{"formula": "orthorhombic B₆S", "sg": "Pmna", "xc": "r2SCAN+rVV10", "heat of formation [eV/atom]": -0.3}